First-principles data

r²SCAN+U+rVV10 predicts that copper ruthenium bromide (Cu5RuBr12) [C2/m, No. 12] has a volume per atom of 24 Å3/atom.

r2SCAN meta-GGA gives intermetallic La7Hf [Fm-3m, No. 225] a volume per atom of 34 Å3/atom.

r2SCAN meta-GGA gives VNi4Pt4 [P1] a volume per atom of 13 Å3/atom.

r2SCAN meta-GGA predicts that CeThTiN4 [Cmcm] has a volume per atom of 14 Å3/atom.

r2SCAN meta-GGA predicts that intermetallic GdZn12 [I4/mmm, No. 139] has a volume per atom of 15 Å3/atom.

r2SCAN meta-GGA gives intermetallic SrMgAg4Zn2 [R-3m, No. 166] a volume per atom of 20 Å3/atom.

r2SCAN meta-GGA gives titanium palladium antimonide (TiPdSb) [Pnma, No. 62] a volume per atom of 18 Å3/atom.

r2SCAN meta-GGA predicts that intermetallic Sr2MgCu2 [P4/mbm, No. 127] has a volume per atom of 27 Å3/atom.

r2SCAN meta-GGA gives CoInSn3 [C2/m] a volume per atom of 22 Å3/atom.

r²SCAN+rVV10 gives barium calcium silver antimonide (Ba2CaAg3Sb4) [P-4m2, No. 115] a volume per atom of 29 Å3/atom.

r²SCAN+rVV10 predicts that TlCdBr2Cl [P4/mmm, No. 123] has a volume per atom of 30 Å3/atom.

r²SCAN+rVV10 predicts that AlBr3·6H2O [R-3c, No. 167] has a volume per atom of 12 Å3/atom.

r2SCAN meta-GGA predicts that lanthanum ruthenium iridium antimonide (La2RuIr3Sb4) [P-4m2, No. 115] has a volume per atom of 22 Å3/atom.

r2SCAN meta-GGA predicts that intermetallic Mg4RhBi [C2/c, No. 15] has a volume per atom of 25 Å3/atom.

r2SCAN meta-GGA predicts that intermetallic Sc6RhAl5 [Cmmm, No. 65] has a volume per atom of 19 Å3/atom.

r2SCAN meta-GGA gives copper tin sulfide (Cu2SnS2) [Pm, No. 6] a volume per atom of 20 Å3/atom.